Simulation summary

CaPb₃ intermetallic (space group Pm3̄m, cubic) / DFT-PBEsol / length of lattice vector a: 4.858 Å / calculated density: 9.585 g/cm^3 / mean nearest-neighbor separation: 3.435 Å; vs experiment: a = 4.89 Å (L1_2)
potassium vanadium niobium oxide K₂VNbO₆ (space group Fm3̄m, cubic) / DFT-PBEsol (remark: doubtful) / m_h* (harmonic average over directions): 1.418 m_0
SiO₂ (space group P6₂22, hexagonal) / DFT-PBEsol / total energy with respect to the P43212 structure: 0.96 meV atom⁻¹
LaMg₂PO₂ (space group I4/mmm, tetragonal) / DFT (LDA) (remark: doubtful: it includes the strain energy of another functional's geometry) / formation energy from the elements: -2.14 eV/atom
zirconium nickel silicide Zr₇NiSi₈ (space group Pm, monoclinic), on the lattice of Ti7NiSi8 / DFT (LDA) / density of states within about 0.4 eV of the Fermi energy: 0.454 states/eV per atom
GeSn3O8 (space group P2/m) / optB88-vdW / electron effective mass m*: 0.14 m_0
1T-SnSSe / rev-vdW-DF2 / K_0: 34 GPa
Al5InWO12 (space group P1), +1% biaxial strain in the (001) plane, other dimensions held / DFT-PBE / electron effective mass m*: 2.98 m_0
ordered Mg₀.₂₅Zn₀.₇₅S (space group Pm3̄m, cubic) / SevenNet-0 (machine-learned potential) / volume per atom: 17.0 A^3/atom
ordered In₀.₅Al₀.₂₅Ga₀.₂₅N (space group Cm, monoclinic), -0.5% biaxial strain in the (100) plane / DFT-PBEsol / electron effective mass m*: 0.12 m_0
Cs3RbF4 (space group Cmmm) / DFT (LDA) (remark: doubtful: it includes the strain energy of another functional's geometry) / formation energy from the elements: -2.97 eV/atom
InGaP2 (space group P3m1), -4.5% biaxial strain in the (0001) plane / GFN1-xTB (tight binding) / E_strain: 45.68 meV atom⁻¹ / direction-averaged in-plane stress σ_ip (positive for tension): -7.118 GPa